Calculated properties

At the SCAN+rVV10 level, Br2HIRb4 (space group P2/m) shows a theoretical E_gap of 3.7 eV.